* Hf3SiC (No. 63), (010) facet: r2SCAN workfunction 4.82 eV
* BaMg6Si2 (C2/m), (100) surface: r2SCAN workfunction 1.93 eV
* YCu2P2 (No. 164), (10-11) facet: r2SCAN workfunction 4.41 eV
* FeCo4Al3 (No. 123), (110) facet: RPBE workfunction 4.64 eV
* Sc6Bi5Te (No. 12), (131) facet: r2SCAN+rVV10 workfunction 3.91 eV
* YNiGe (No. 62), (201) facet, NM calculation: r2SCAN workfunction 3.42 eV
* CuAl2-type Fe2B, (112) facet: RPBE workfunction 4.00 eV [observed: Fe2B (I4/mcm): work function 3.3 eV]
* Zr5Sn3C (P63/mcm), (10-10) surface: r2SCAN+rVV10 workfunction 4.35 eV
* BaNi2Al5 (No. 71), (001) facet, NM calculation: r2SCAN workfunction 2.99 eV
* Pd4AlSi (No. 62), (001) facet: r2SCAN workfunction 4.56 eV
* MgAu2Ga (No. 194), (10-11) facet: r2SCAN+rVV10 workfunction 4.03 eV
* LuNiP (No. 194), (10-14) facet, NM calculation: r2SCAN workfunction 3.78 eV
* Sc5Co2 (C2/c), (311) surface, no spin: r2SCAN workfunction 2.91 eV
* CaPt4Ga2 (P42/mnm), (201) surface: r2SCAN workfunction 4.36 eV
* ScZr2Sb (No. 131), (221) facet: r2SCAN+rVV10 workfunction 3.49 eV
* Heusler Cu2HfAl, (110) facet: r2SCAN workfunction 4.51 eV